Simulation summary

At the PBEsol + a wind-force scattering model level, the jump of one host Si atom into a neighboring Si vacancy in IrSi (Pnma) (3.61 Å jump with fractional vector 0.14, -0.5, -0.5) (remark: the same calculation in r2SCAN missed its lab check; the crystal distorts easily, so it may depend on the cell; may depend on the cell's size; its sign is often wrong in transition metals) shows an electron-wind coefficient K, the wind's effective charge times the resistivity (negative if pushed along the electron flow) (current along the jump) of 246 μΩ cm.